Computed values

HSE predicts that a lithium dopant on a magnesium site complexed with a lithium dopant on a magnesium site in MgO (charge -1, spin 1/2, about C2v symmetry, nucleus: Mg with 6 O at 2.06 to 2.14 Å, 4.78 Å from the atom with the most spin, mean of 2 alike) (remark: HSE06, which gave the structure, may spread the hole too far; the isotropic part lacks core polarization) has an isotropic hyperfine constant a(²⁵Mg) of 0.40 MHz and a b(²⁵Mg) = (A∥ − a)/2 of -0.10 MHz. PBEsol on HSE06 geometries gives an yttrium dopant on an aluminum site complexed with a magnesium dopant on an aluminum site in AlN (charge 0, spin 1/2, about Cs symmetry, nucleus: Mg with 4 N at 1.98 to 2.12 Å, part of the defect, 2.12 Å from the atom with the most spin) (remark: the isotropic part lacks core polarization) an isotropic hyperfine constant a(²⁵Mg) of 2.33 MHz and a b(²⁵Mg) = (A∥ − a)/2 of -0.40 MHz.